At the HISS level, neutral Vac_Al (4-fold site) in RhZn₂Al₆ (space group P31m) (27-atom simulation cell) shows a N(E) within ~0.4 eV of E_F of 0.309 states/eV per atom.